Calculated properties

VNaO3 [Cc, No. 9]
functional: r2SCAN meta-GGA
ρ: 3.70 g/cm³
decomposition energy (negative if stable): 62 meV atom⁻¹
energy of cohesion: 5.28 eV per atom
experimental value: VNaO3 (β, metamunirite, Pnma): density 2.92 g/cm³ (calculated from unit cell, X-ray)